{"compound": "Ni3Sn-type LaAl3", "space_group": "P63/mmc", "method": "GGA-PBE", "calculated energy gap [eV]": 0.00}